| compound | symmetry | functional | E_form [eV/atom] |
|---|---|---|---|
| Pd6Sn2S | P-62m | r2SCAN meta-GGA | -0.41 |
| Ba2Pd12As7 | P-3 | r2SCAN meta-GGA | -0.60 |
| LaAu4Ga4 | P42/nmc | r2SCAN meta-GGA | -0.47 |
| EuP6N12H4 | Fmm2 | r2SCAN meta-GGA | -0.67 |
| NiCr11S16 | P-1 | r2SCAN meta-GGA | -0.99 |
| YVS3 | Pnma | r2SCAN meta-GGA | -1.79 |
| PdAgZn4 | Cmmm | r2SCAN meta-GGA | -0.22 |
| C8H6S2 | P21/c | r2SCAN+rVV10 | 0.07 |
| Ba2Cu2Ga | Immm | r2SCAN meta-GGA | -0.17 |
| BaMg3Au | Pm-3m | r2SCAN meta-GGA | -0.33 |
| HfZr2IrAu2In3 | Amm2 | r2SCAN meta-GGA | -0.58 |
| C5H11Cl3GaN | P-1 | r2SCAN+rVV10 | -0.45 |
| Cs2B4O5(OH)4·H2O | P-1 | r2SCAN meta-GGA | -1.96 |
| Ba4BiSbO | I4mm | r2SCAN+rVV10 | -1.77 |
| Y3RuZn8 | R3m | r2SCAN meta-GGA | -0.32 |
| Sr2NbN3 | C2/c | r2SCAN meta-GGA | -1.20 |
| C8H12N6NiO2S2 | P21/c | r2SCAN+rVV10 | -0.09 |
| Ba2PuTaO6 | Fm-3m | r2SCAN meta-GGA | -3.31 |
| Ba8SrIn2 | Imm2 | r2SCAN meta-GGA | -0.18 |
| Nb2WSe2S4 | Cm | r2SCAN+rVV10 | -1.02 |
| SrPd9Ge3 | C2/m | r2SCAN meta-GGA | -0.46 |
| Hf3SnC | Cmcm | r2SCAN meta-GGA | -0.72 |
| La2IrPdSi4 | Amm2 | r2SCAN meta-GGA | -0.96 |
| CdNi2AsO6 | P1 | r2SCAN+U | -1.27 |